Computed values

With HSE06, we obtain for a Si dangling bond (backed by three O) with added Br near the interface of SiO2 on Si(001) (3.1 Å into the amorphous SiO2 from interface 1) (remark: one site in one model; shallow levels aren't counted; a lower structure may be missing) a single stable charge state over the full range of E_F in the Si gap of 0.00 e.